Computed values

| Crystal | Case | Method | Remark | Impurity segregation energy with respect to a substitutional lattice site in bulk HfO₂ (negative if bound) [eV] |
|---|---|---|---|---|
| Y on a Hf site at the (1̄11) twin boundary of monoclinic HfO₂ | substituting for Hf 2.6 Å from the boundary plane, charge -1, one solute atom per 1.32 nm² | r2SCAN | not checked against measurements; no finite-size charge correction; the two grains differ in potential | -0.02 |